Q: What does MS1 give for a (001)-oriented Zn6Ir3Mg2 surface in C2/m, no. 12 (d_slab = 9.5 Å)?
A: The N(E) within ~0.2 eV of E_F is 0.368 states/eV per atom.

Q: What does MS0 give for a (100) thin film of CrP2 (thickness ~7 Å, W replacing the outermost Cr atoms)?
A: The work function is 4.63 eV.

Q: What does DD-r2SCANH give for a neutral missing Mg atom in Au2MgO4 in C2/c, no. 15 (28 atoms per supercell)?
A: The theoretical maximum gap around the Fermi energy is 1.560 eV, the theoretical ε(lowest unoccupied) − ε(highest occupied) is 1.267 eV, the net spin magnetization integrated over the cell is 2 μ_B and the largest atomic spin magnetic moment is 0.692 μ_B.

Q: What does HSE06 give for RhIrMo2 in Pmm2, no. 25?
A: The N(E) within ~0.4 eV of E_F is 0.612 states/eV per atom.

Q: What does r2SCAN give for a Sr dopant on a Ca site (6-fold site) in Ir3Ca5O12 in P-62m, no. 189 (1 in every 10 substituted)?
A: The unit-cell parameter a is 9.437 Å, the lattice constant c is 3.223 Å, the mean dopant–neighbour distance over the 6 closest atoms is 2.490 Å and the ΔV_atom/V_atom is 1.190 %.

Q: What does HSE06 give for a (100)-oriented PdRhLaSbAs surface in P4/nmm, no. 129 (d_slab = 4.5 Å) (remark: doubtful: it includes the strain energy of another functional's geometry)?
A: The specific surface energy is 0.98 J/m2.

Q: What does r2SCAN+rVV10 give for a (001)-oriented MoK2O2S2 surface in C2/c, no. 15 (d_slab = 12.3 Å)?
A: The specific surface energy is 0.27 J/m2.

Task: estimate the HSE06 result for the (100) surface of K2TlBr3 in Immm (9.3 Å film).
Answer: specific surface energy 0.18 J/m2

Task: estimate the r2SCAN+D3(BJ) result for a N dopant on a Se site in 2H-NbSe2 in P63/mmc, no. 194 (1 in every 16 substituted) (remark: doubtful: the cells may differ in a second way, such as a distortion that only some of them made, so their differences needn't come from the stated change).
Answer: N(E) within ~0.4 eV of E_F 0.645 states/eV per atom

Task: estimate the PBEsol result for TiTaHf2O8 in C222, no. 21.
Answer: formation energy per atom -3.28 eV atom⁻¹

Task: estimate the r2SCAN+D3(BJ)-ATM result for a neutral C interstitial in MoW3 in P4/mmm, no. 123 (32-site supercell, all Δμ = 0 relative to the elemental phases).
Answer: ΔE_f 1.99 eV

Q: What does MACE-MPA-0 (machine-learned potential) give for Ni2PtCo in I-4m2, no. 119?
A: The lowest optical phonon frequency at Γ (imaginary shown as negative) is 149.0 1/cm.